Simulation summary

| Formula | Symmetry | System | Method | Remark | Result |
|---|---|---|---|---|---|
| bare wurtzite ZnO(10-10) | - | recoil ejection of O from the surface, kick along the outward normal to the O atom, which has 4 O-Zn bonds to the surface and lies 0.99 Å below the highest atom, 1.34 nm² cell at 0 K | DFT (r2SCAN) | not checked against measurements | single-point removal energy of neutral O with no geometry optimization 6.89 eV |
| La_Si defect in an a-HfO2/a-SiO2 stack between TiN(001) electrodes with 1.7 surplus O/nm² | - | 3.5 Å from the electrode's outer plane at interface 2 (with the amorphous SiO2), in the amorphous SiO2, at a site bonded to 4 O, 8.6×10¹³ per cm² | DFT (PBEsol) | one site in one model; the defect moves or rebonds away from this site; includes another atom's leaving its site; not checked against measurements | formation energy at the electrode's Fermi level (against double hcp La and Si) -0.91 eV |
| (0001)-oriented α-Al2O3 with its surface hydroxylated to 15.3 bridging OH per nm² | - | In atom (bonded to 3 I, and to 3 O of the surface) of intact adsorbed InI3, coverage 0.73 per nm² | HSE06 ΔSCF on r2SCAN+rVV10 geometries | its lab check passed, but had no case like this; its calibration, in a metal, may not carry over | In 3d5/2 BE (vs. E_vac of the adsorbate-free surface, one-point calibration to experiment) 449.19 eV |
| ligand-exchange equilibrium [Te(HPO4)(OH)5]⁻ + H3PO4 ⇌ [TeO(H2PO4)2(OH)3]⁻ + H2O in water | - | ligand, in any protonation state: phosphate | r2SCAN-D4/SMD//B3LYP-D4 with 12 explicit outer waters | not checked against measurements, and ωB97M-V/SMD's mean absolute error on binding constants is 2.5 log units; a species may have a lower form | log_10 K (25 °C) -1.2 |
| wurtzite GaN | #186 | Mg–Li complex (Mg_Ga–Li_Ga), net spin 1 μB at charge 0 and 2 μB at charge -1, in a metastable form at charge 0 | DD-r2SCAN | may be a broken-symmetry spin state; such values missed their lab check | vertical optical emission energy, conduction band to defect, charge 0 before capture 2.31 eV; vertical photoionization energy for hole emission from charge state 0 1.38 eV |
| ligand-exchange equilibrium [SiO(OH)3]⁻ + C6H6O ⇌ [SiO(C6H5O)(OH)2]⁻ + H2O in water | - | ligand, in any protonation state: phenolate | PBE0-D3(BJ)/SMD//B3LYP-D4 with no outer waters | not checked against measurements, and ωB97M-V/SMD's mean absolute error on binding constants is 9.3 log units | log_10 K (25 °C) -2.8 |
| SiH2Cl2* → SiH2Cl* + Cl* on Br-precovered, Si-terminated NbSi2(10-12) (6.5 Br/nm²) | - | 1.53 nm² cell | harmonic transition-state theory on RPBE//rev-vdW-DF2 | the surface itself rearranges; an adsorbed state may be short-lived; the layer rearranges into a higher form than its reference, and a lower one may exist; only an estimate, as no saddle converged; the reactant is unbound in this method, so this means little | log10 of the forward rate constant in s⁻¹ at 200 °C -9.6; log10 of the forward rate constant in s⁻¹ at 300 °C -6.0; log10 of the forward rate constant in s⁻¹ at 400 °C -3.5 |
| AlN(0001) partially F-terminated, 3 F to every 4 top-layer Al | - | recoil ejection of AlF from the surface, kick along the outward normal to the group AlF as a whole with ligands that it shared with its neighbours, which has 3 Al-N and 1 F-Al bonds to the surface and whose Al lies 1.81 Å below the highest atom, 1.00 nm² cell at 0 K | DFT (r2SCAN) | - | mean length of its Al-N bonds to the surface before the kick 1.87 Å; r(F–Al) of the bond to the substrate prior to the kick 2.13 Å; pre-kick Al-F bond length in the group 1.84 Å; net charge of the group from Bader analysis before the impulse 1.53 e; atoms-in-molecules (AIM) charge on the kicked Al before the impulse 2.43 e; average Bader charge on the bonded Al neighbours prior to recoil 2.44 e |
| monoclinic HfO2 | #14 | vacancy–S complex (V_Hf–S_O), charge -1, spin 1/2, on the O site with 3 Hf at a mean 2.08 Å, about C1 symmetry, nucleus: Hf with 6 O at 1.96 to 2.24 Å and 1 S at 2.77 Å, 2.77 Å from the atom with the most spin | PBEsol on HSE06 geometries | this charge is never the stable one; the isotropic part lacks core polarization | ¹⁷⁷Hf Fermi contact hyperfine interaction 6.97 MHz; axial part (A∥ − A_iso)/2 of the ¹⁷⁷Hf hyperfine tensor 0.64 MHz |
| (101) surface of α-cristobalite SiO2 with 4.9 Q³ silanols/nm² | - | band of the Hf-O stretch of O bonded to Hf and Zr (mixed with the Zr-O stretch of O bonded to Hf and Zr; one mode per cell) at the reacting site after the step Zr-O-H* + HfCl4 → Zr-O-HfCl3* + HCl (earlier: ZrCl4 binds at O-H and loses Cl as HCl, then H2O replaces the grafted group's Cl with OH, releasing HCl (three times)), 1.6 nm² cell | DFT (PBEsol) | the product may have lower forms | mean bond distance of the stretching bonds 1.953 Å |
| gallium zinc oxide (amorphous, 1 Ga per 2 Zn) | - | O atom (bonded to 1 Ga and 2 Zn; 3.37 Å from the defect) at an O vacancy holding one H (charge +1; as H on metal; the missing O was bonded to 1 Ga and 3 Zn; nearest metals Ga at 1.9 Å, Zn at 2.0 Å, Zn at 2.5 Å, Zn at 2.6 Å and Zn at 3.5 Å) | DFT (r2SCAN) | such values missed their lab check; a learned potential made the glass | ¹⁷O quadrupolar coupling constant C_Q 5.69 MHz; asymmetry parameter of the nuclear quadrupole interaction 0.30 |
| F-covered Pd(111) at a coverage of 15.3 F atoms/nm², starting from the clean surface | - | reaction F(g) → F(surface), 0.79 nm² cell | RPBE//r2SCAN+rVV10 | r2SCAN+rVV10 missed its lab check; a rebuilt layer, which a real surface needn't reach; its electronic state is in doubt; r2SCAN+rVV10's magnetism here may be an artefact | avg. reaction energy, zero to current coverage -2.66 eV |
| reaction SbH2(NiPr2)(g) + e⁻ → SbH2⁺(g) + NiPr2(g) + 2e⁻ | - | - | r2SCAN-D4//ωB97X-D3(BJ) | not checked against measurements | thermochemical threshold at 0 K 10.58 eV |
| reaction CNH2* → NH2* + C* on Al-terminated D023-ZrAl3(110) | - | - | harmonic transition-state theory on rev-vdW-DF2 | this method missed its lab check on barriers | log10 of the forward rate constant in s⁻¹ at 200 °C 6.7; log10 of the forward rate constant in s⁻¹ at 300 °C 7.8; log10 of the forward rate constant in s⁻¹ at 400 °C 8.6; log10 of the reverse rate coefficient in s⁻¹ per surface site at 300 °C, for unit coverages of the reacting species -2.8 |
| antipolar Pbca HfO2 co-doped with 6.25% Sc on the cation sublattice and 3.12% H on the anion sublattice | - | stress-free, one quasi-random Hf30Sc2O62H2 cell | HSE06 on r2SCAN+rVV10 geometries | not checked against measurements | highest occupied level relative to that of the polar Pca2_1 phase, aligned at the anions -0.08 eV; lowest unoccupied level relative to that of the polar Pca21 phase, aligned at the anions -0.16 eV |
| Ru(0001), with a quarter layer of O in hcp hollows (2×2) | - | Si atom (in C8H20N2Si; bonded to 2 N, and to O and Ru of the surface) of reacted SiH2(NHtBu)2 (split into C8H20N2Si (on O and Ru) and 2 × H (on Ru)), coverage 0.57 per nm² | r2SCAN on r2SCAN+rVV10 geometries | other products may be lower | Si Bader charge (ground state) 2.70 e; final-state partial charge on Si from Bader analysis, including the charge of the core hole 2.30 e; screening electrons gained by the adsorbate with the core hole (Bader count, which overstates charge transfer) 1.13 |
| Si-terminated IrSi(011) slab with Nb substituted at one Si site 1.5 Å below the surface | - | axes b < a < c | r2SCAN+rVV10 on rescaled rev-vdW-DF2 geometries | the same calculation in rev-vdW-DF2 missed its lab check on pure metals; a whole plane shifted sideways, so it may depend on the slab's size; reference state: a whole plane shifted sideways, so it may depend on the slab's size | segregation energy E_seg with respect to the same type of site at a depth of 4.5 Å (negative if this site is favoured) 0.11 eV |
| rutile SnO2 | #136 | C at the O position (C_O), charge +4, C relaxed off the site, like an interstitial beside a vacancy | HSE06 (partly with r2SCAN force constants) + T-matrix | not checked against measurements; the defect's scattering is probably a little low; a charged defect's resonance can depend on the cell's size; rough, as a distortion around the defect is nearly unstable | minimum resonant phonon-scattering frequency, sharp or broad, from the phase shifts δ(ω) 2.1 THz |
| the gas-phase ligand exchange MoOF4 + SiH2I2 → MoOF3I + SiH2FI | - | - | ωB97M-V//ωB97X-D3(BJ) | not checked against measurements; part of the path wasn't followed, so the barrier may be higher | ΔH‡ (298 K, singlet, vs. separated reactants) 42.7 kJ mol⁻¹ |
| interfacial Cr at coincident Mo(001)/TiN(001) | - | one solute atom per 0.79 nm², matched at 8:9 surface cells, rotated by 45°, TiN strained by -0.7% and -0.7% | RPBE | the same calculation in r2SCAN missed its lab check; an idealized interface, with no sites tried inside the TiN | Rice-Wang change in cleavage work per impurity atom (negative when embrittling), impurity left on the TiN side of the cleaved interface 3.19 eV |
| indium gallium oxide (amorphous, 1 In per 1 Ga) | - | O atom (bonded to 2 In and 2 Ga; 3.36 Å from the defect) at an O vacancy (charge 0; the missing O was bonded to 3 In and 1 Ga; nearest metals In at 1.7 Å, In at 2.0 Å, In at 2.4 Å, Ga at 2.4 Å and Ga at 3.4 Å) | HSE06 on r2SCAN geometries | such values missed their lab check; a learned potential made the glass | ¹⁷O quadrupolar coupling constant C_Q -2.12 MHz |
| PdSi | #62 | free-standing 0.47 nm diameter [010] nanowire, 4 atoms per repeat, as Pd2Si2 | RPBE on rescaled r2SCAN geometries | - | smeared DOS at EF (Fermi level inside the gap) 0.235 states/(eV atom) |
| single Pt atom adsorbed on the Mo(110) surface at a biaxial tensile strain of 1.5% | - | - | r2SCAN+rVV10 | - | closest Mo separation at the diffusion saddle point (lowest-barrier hop) 2.46 Å; zTS − z_top(clean) for the lowest-barrier hop 1.94 Å; Bader charge at the saddle point of the lowest-barrier hop -0.80 e; absolute Hirshfeld spin moment of the adatom at the saddle point of the easiest hop 0.00 μB |
| Ti2N | P42/mnm | K migration by the vacancy mechanism, on Ti's site, paired with a vacancy of Ti | PBEsol on r2SCAN geometries | not checked against measurements; the host rearranges differently round the pair and the lone vacancy | vacancy–solute binding energy, positive for attraction 1.62 eV |
| CH3CH(CH3)OH(ads) → CH3C(CH3)OH(ads) + H(ads) on Rh(111) with 1.3 nm⁻² of preadsorbed hexafluoroacetylacetonate | - | 1.57 nm² cell, hfac: hexafluoroacetylacetonate | harmonic transition-state theory on optB88-vdW//rev-vdW-DF2 | the same calculation in rev-vdW-DF2 missed its lab check on clean surfaces' barriers; may be too fast, as any rise to the separated fragments isn't counted | log10 of the forward rate constant in s⁻¹ at 200 °C 3.3; log10 of the forward rate constant in s⁻¹ at 300 °C 5.1; log10 of the forward rate constant in s⁻¹ at 400 °C 6.3 |
| zincblende SiGe | - | vacancy–P complex (V_Si–P_Ge), an ordered alloy, net spin 2 μB at charge -1 and 1 μB at charge -2 | DFT (r2SCAN) | the spin is unsure; this method missed its lab check | (-1/-2) defect level above the top of the valence band 0.65 eV; (-1/-2) defect level below the bottom of the conduction band 0.12 eV |
| gallium zinc oxide (amorphous, 1 Ga per 5 Zn) | - | Zn atom (bonded to 4 O; 2.88 Å from the defect) at an O vacancy holding one H (charge -1; as H on metal; the missing O was bonded to 1 Ga and 2 Zn; nearest metals Ga at 1.5 Å, Zn at 1.5 Å, Zn at 1.9 Å, Zn at 3.1 Å and Zn at 3.2 Å) | DFT (r2SCAN) | such values missed their lab check; a learned potential made the glass; it may ionize in a larger cell; metals trap two of the electrons, and in HSE06 such forms are almost never as stable as charge +1 | C_Q (e²qQ/h) of ⁶⁷Zn -20.3 MHz; asymmetry parameter of the nuclear quadrupole interaction 0.75 |
| β-Ga2O3 | #12 | vacancy–Zr complex (V_O–Zr_Ga), on the Ga site with 6 O neighbours at a mean 2.00 Å and the O site with 4 Ga neighbours at a mean 2.01 Å, net spin 1 μB at charge +2 and 0 μB at charge +1, in a metastable form at charge +2 and +1 | DFT (r2SCAN) | one charge is never the lowest (negative U); the pair isn't bound at some charges | mass-weighted displacement ΔQ between charge states +2 and +1 3.45 amu^½ Å; max. atomic displacement, +2/+1 0.31 Å |
| TaKO3 | #221 | cubic perovskite structure, in shear on (110) along [1-10], other stresses relaxed | RPBE | not checked against measurements; in r2SCAN an instability sets in before the peak | engineering shear strain at peak shear stress 28 % |
| a-MgSiO3 | - | reaction Mg-O + H2 → Mg-H + H-O of one molecule with one Mg-O bond, at one 1.91 Å bond picked for a low transition state, with the attacked Mg bonded to 5 O, and the leaving O to 1 Si and 2 Mg at angles of 88° and 170° to the bond | r2SCAN+rVV10 | this method missed its lab check on reaction energies; a learned potential made the glass; other bonds change too; the search is unsure in glasses with a metal; the attacked bond doesn't fully break | change in Gibbs free energy on reaction at 1 bar per gaseous species and 25 °C 1.66 eV; change in Gibbs free energy on reaction at 1 bar per gaseous species and 400 °C 2.13 eV; change in Gibbs free energy on reaction at 1 bar per gaseous species and 900 °C 2.76 eV |
| indium gallium oxide (amorphous, 2 In per 1 Ga) | - | Ga atom (neighbours O at 1.88, 1.90, 1.95 and 2.18 Å; H at 1.68 Å; nearest metal In at 3.14 Å; 1.68 Å from the defect) at interstitial H (charge -1; as H on metal; nearest metals Ga at 1.7 Å, In at 1.9 Å, Ga at 3.0 Å, In at 3.2 Å and In at 3.4 Å) | LAK ΔSCF on r2SCAN geometries | not checked against measurements; a learned potential made the glass; the structure isn't a minimum in HSE06; usually not the lowest form at this charge; without the cell's charged background, about 0.2 eV higher per unit of positive charge | EB(Ga 2p) − ⟨EB(Ga 2p, defect-free film)⟩ -0.21 eV |
| monoclinic ZrO2 | P21/c | N on O's site next to Sc on Zr's site, charge -1, spin 1/2, on the O site with 4 Zr at a mean 2.21 Å, about C1 symmetry, nucleus: O with 4 Zr at 2.14 to 2.32 Å, 2.63 Å from the atom with the most spin | hybrid DFT (HSE06) | this charge is never the stable one | p-projected spin magnetization within the atom's PAW sphere 0.020 electrons |